DFT results

Within HSE06 on r²SCAN geometries, an O atom (bonded to 3 In and 1 Zn; 3.48 Å from the defect) at interstitial H (charge -1; as a hydroxyl; nearest metals Zn at 2.3 Å, Ga at 2.3 Å, In at 2.6 Å, Ga at 2.7 Å and Ga at 3.2 Å) in InGaZnO₄ (amorphous) (remark: such values missed their lab check; a learned potential made the glass; it may ionize in a larger cell; metals trap two of the electrons, and in HSE06 such forms are almost never as stable as charge +1; includes a lasting rearrangement of the glass; the sign means little, as η is near 1) is found to have a ¹⁷O C_Q of -2.81 MHz. Within harmonic transition-state theory on r²SCAN+rVV10//rev-vdW-DF2, cleavage of fluorine from surface-bound SiHF, with SiH and F both staying adsorbed, on NiSi₂(111) terminated by silicon (remark: the same calculation in rev-vdW-DF2 missed its lab check on barriers) is found to have a base-10 logarithm of the forward reaction rate constant in s⁻¹ at 200 °C of 6.3, a base-10 logarithm of the forward reaction rate constant in s⁻¹ at 300 °C of 7.4, a base-10 logarithm of the forward reaction rate constant in s⁻¹ at 400 °C of 8.1 and a log10 of the backward rate constant in site⁻¹ s⁻¹ at 300 °C and unit coverages of 4.1. Within HSE06 + Boltzmann transport with a constant mean free path, CsRh₂As₂ in I4/mmm (r2SCAN-optimized geometry) (remark: the same calculation in r2SCAN missed its lab check; so anisotropic that a polycrystal's value can lie far from the mean) is found to have an initial slope dρ_H/dB of the ordinary Hall resistivity for B ∥ a at 295 K (negative if electron-like) of -8.87 ×10⁻¹⁰ m³/C, a normal Hall coefficient at 295 K in a weak magnetic field parallel to c (negative for n-type conduction) of -9.58 ×10⁻¹⁰ m³/C and an ordinary Hall coefficient R_0 in the weak-field limit at 295 K, averaged over directions (negative for electron-like carriers) of -9.11 ×10⁻¹⁰ m³/C. Within HSE06 ΔSCF on r²SCAN geometries, the O atom (of those within 4 Å) whose 1s level changes most at an O vacancy (charge 0) in amorphous In-Ga-Zn oxide (In:Ga:Zn = 2:3:1) (remark: not checked against measurements; a learned potential made the glass; some sites may ionize in a larger cell) is found to have a ΔE_B(O 1s) relative to the O average in the defect-free film (mean of 7 sites) of -0.23 eV, a minimum ΔE_B(O 1s) over 7 sites, referenced to the mean for O in the defect-free film of -0.67 eV, an O 1s core-level shift (CLS) from the mean O 1s BE of the defect-free film, maximum across 7 sites of 0.43 eV and a dispersion (1 s.d.) of oxygen 1s core-level shifts among 7 sites of 0.41 eV. A Cl atom (bonded to 3 W of the surface) of the adsorbed product of the step HfCl4 → HfCl3* + Cl* on clean W(110) (θ = 0.88 nm⁻²) was studied in r²SCAN ΔSCF on r²SCAN+rVV10 geometries (remark: not checked against measurements; the product may have lower forms), where its Cl 2p3/2 binding energy shift relative to Cl bonded to Hf in gas-phase HfCl₄ (work function of the adsorbate-free surface added) equals -1.60 eV, its initial-state part of BE(Cl 2p3/2) + Φ(adsorbate-free surface) − BE(2p3/2 of Hf-bonded Cl in HfCl₄ gas) equals 1.41 eV and its Cl 2p3/2 core-level shift minus its initial-state part, both relative to Cl bonded to Hf in gas-phase HfCl₄ and with the adsorbate-free surface work function added equals -3.01 eV. Within r2SCAN, zinc blende AlN with Nd on 8.33% of the cation sites (stress-free, one quasi-random Al44Nd4N48 cell) (remark: the same calculation in HSE06 missed its lab check; 4f levels left out) is found to have a calculated band-gap energy (counting any defect levels) of 3.41 eV. The etch step (*Si)3SiF + CF2(g) → (*Si)2SiF-CF2-*Si (CF2 inserting into the Si-Si back bond) on Si(111), with one F on each top Si atom (1.15 nm² cell) was studied in transition-state theory on r²SCAN+rVV10 (remark: this method missed its lab check on barriers), where its log10 of the gas-surface reaction rate per open site in s⁻¹ at 1 Torr and 25 °C, gas phase as the initial state equals 0.5, its log10 of the gas-surface reaction rate per open site in s⁻¹ at 1 Torr and 250 °C, gas phase as the initial state equals 0.7, its log10 of the gas-surface reaction rate per open site in s⁻¹ at 1 Torr and 600 °C, gas phase as the initial state equals 1.0, its log10 of the rate constant (s⁻¹) from the adsorbed state at 25 °C equals 8.2 and its log10 of the rate constant (s⁻¹) from the adsorbed state at 250 °C equals 9.6. Within a collision-limit estimate on CCSD(T)//PBE0-D3(BJ), the gas-phase reaction GaH2(OSiMe3) → GaH2 + OSiMe3 (remark: not checked against measurements) is found to have an upper-bound log10 k(p→∞) at 200 °C, with k in s⁻¹ of -34.2, an upper-bound log10 k(p→∞) at 300 °C, with k in s⁻¹ of -25.0 and an upper-bound log10 k(p→∞) at 400 °C, with k in s⁻¹ of -18.6.